First-principles data

compound	space group	method	remark	excess enthalpy over a mechanical mixture of Cm Al8C3Si3 and Cm Al8C3Ge3 [meV atom⁻¹]
monoclinic Al8C3Si2Ge	Cm	DFT (PBEsol)	doubtful: it includes the strain energy of another functional's geometry	-4.141